First-principles data

[TM] LaRuNAs (P4/nmm), neutral La interstitial, 32-atom cell, from the pure elements (remark: doubtful: it includes the strain energy of another functional's geometry): energy of formation = 2.54 eV
[r2SCAN+D4] Ga2B5N6As (Cm, No. 8): calculated largest E_g near the Fermi energy = 0.660 eV, calculated HOMO-LUMO energy gap ΔE_HL = 0.660 eV
[vdW-DF2] ordered Al0.5Ga1.5S3 (Cm, No. 8): E_form = -0.89 eV atom⁻¹
[r2SCAN] ε-TaN (P-62m, No. 189), Ag on the Ta site (3-fold site), dopant: Ag, 16.7%: lattice parameter along the a axis = 5.277 Å, c lattice constant = 2.884 Å, mean distance between the dopant and its 3 nearest neighbours = 2.242 Å, relative change in volume per atom = 2.035 %
[HSE06] Ni2IrRu4 (P3m1, No. 156): bulk modulus = 317 GPa
[PBEsol] ordered In0.5Ga0.5O (R-3m, No. 166), (10-10) facet, 3.5 Å slab: work function = 5.19 eV
[HSE06] AlNi5 (P-62m, No. 189), (10-10) facet, 3.7 Å slab (remark: doubtful): work function = 4.21 eV
[r2SCAN+D3(BJ)] Pt4S2Se5Te (P3m1), neutral Se vacancy (site 2 of 5), 36-atom cell, from the pure elements: energy of formation = 2.07 eV
[PBEsol] TiAg2K2S4 (P1, No. 1): strong-absorption onset (α = 10 μm⁻¹) = 1.957 eV, reflectance R at λ = 589 nm = 25.45 %, n at 589 nm = 2.891, extinction coefficient k at 589 nm = 0.611, n at 193 nm = 1.884, extinction coefficient k at 193 nm = 1.286
[HSE06] W4Sn2TeS7Se4 (P1), close pair (remark: doubtful: the cells may differ in a second way, such as a distortion that only some of them made, so their differences needn't come from the stated change): calculated largest E_g near the Fermi energy = 0.773 eV, calculated HOMO-LUMO energy gap ΔE_HL = 0.773 eV
[HSE06] MoV3 (Fm-3m, No. 225): N(E) within ~0.2 eV of E_F = 1.132 states/eV per atom, mean Fermi velocity ⟨v_F⟩ = 5.295 10⁵ m/s
[PBEsol] PtCaP (P213, No. 198), neutral N interstitial defect, supercell of 24 atoms: N(E) within ~0.4 eV of E_F = 0.364 states/eV per atom
[PBEsol] OsSr2H6 (Fm-3m, No. 225), (110) facet, 10.7 Å slab: surface energy per unit area = 0.76 J/m^2
[PET-MAD-S 1.6 (machine-learned potential)] CaPtAuAl2 (Fmm2): volume = 19.6 Å³/atom
[LDA] Sc6Mg2CO (Fm-3m, No. 225), neutral O vacancy defect, supercell of 40 atoms: N(E) within ~0.4 eV of E_F = 0.998 states/eV per atom
[HSE06] ordered Cs0.5Rb0.5NaS (P4mm, No. 99), neutral Na vacancy defect, supercell of 48 atoms (remark: doubtful): total spin moment m_s of the cell = 1 μB
[HSE06] CsKSb3 (Fmmm), neutral K vacancy, 30-atom cell (remark: doubtful): total spin moment m_s of the cell = 0.000 μB, largest on-site spin moment = 0.000 μB
[HSE06] NaAlPo2 (I4/mcm), (101) surface, 8.0 Å film (remark: doubtful: it includes the strain energy of another functional's geometry): surface energy per unit area = 0.36 J/m^2
[r2SCAN] SrGa6 (P4/mmm), neutral Ga vacancy (3-fold site), 28-atom cell, Ga-rich (remark: doubtful: it includes the strain energy of another functional's geometry): energy of formation = 1.18 eV
[HISS] Ra2AsI (R-3m, No. 166), (11-20) facet, 7.4 Å slab: calculated E_g^dir = 0.881 eV
[PBEsol] ordered Sn2HgSe1.5Te1.5 (Pm, No. 6): volume = 30.1 Å³/atom
[GAM] Ag2Pt3 (I4/mmm, No. 139): N(E) within ~0.2 eV of E_F = 1.129 states/eV per atom
[HSE06] Al3In4As6Sb (Cm, No. 8), neutral As vacancy defect (site 3 of 6), supercell of 42 atoms (remark: doubtful): total spin moment m_s of the cell = 0.500 μB, largest on-site spin moment = 0.082 μB
[LDA] Mg2CuGaS4 (I-42m), Se substituting for S, 1 in 16 (remark: doubtful: it includes the strain energy of another functional's geometry): substitution energy E_sub = 0.58 eV